Simulation summary

## La2Na2O10SiTi2 in #139
r2SCAN results
shear modulus of elasticity: 69 GPa
Young's modulus of elasticity: 177 GPa

## Ca2SnO4 in Pbam
r2SCAN results
shear modulus of elasticity: 71 GPa
Young's modulus of elasticity: 181 GPa

## Co3Ni in #194
r2SCAN results
shear modulus of elasticity: 114 GPa
Young's modulus of elasticity: 293 GPa

## V3P in P42/n
r2SCAN results
shear modulus of elasticity: 99 GPa
Young's modulus of elasticity: 257 GPa

## Al2FeMgOs2Ru3Si7 in #2
r²SCAN+rVV10 results
shear modulus of elasticity: 127 GPa
Young's modulus of elasticity: 316 GPa

## Ta2Te3S in P-3m1
r²SCAN+rVV10 results
shear modulus of elasticity: 23 GPa
Young's modulus of elasticity: 58 GPa

## BiMgPt in #216
r²SCAN+rVV10 results
shear modulus of elasticity: 33 GPa
Young's modulus of elasticity: 89 GPa

## O7P2Tl4 in #164
r2SCAN results
shear modulus of elasticity: 14 GPa
Young's modulus of elasticity: 38 GPa

## La3BiO7 in Cmcm
r2SCAN results
shear modulus of elasticity: 65 GPa
Young's modulus of elasticity: 167 GPa

## K2Mo2O7 in P-1
r2SCAN results
shear modulus of elasticity: 16 GPa
Young's modulus of elasticity: 40 GPa

## InNb2CS2 in R-3m
r2SCAN results
shear modulus of elasticity: 35 GPa
Young's modulus of elasticity: 93 GPa

## InMo2N10Ta7 in #187
r²SCAN+rVV10 results
shear modulus of elasticity: 192 GPa
Young's modulus of elasticity: 478 GPa

## Zr3Be5Si in P-6m2
r2SCAN results
shear modulus of elasticity: 112 GPa
Young's modulus of elasticity: 261 GPa

## Pt3Th in #63
r2SCAN results
shear modulus of elasticity: 32 GPa
Young's modulus of elasticity: 91 GPa

## Cu2O11Ta4 in #15
r2SCAN results
shear modulus of elasticity: 44 GPa
Young's modulus of elasticity: 124 GPa

## As4PdTe8Ti8 in #160
r2SCAN results
shear modulus of elasticity: 18 GPa
Young's modulus of elasticity: 45 GPa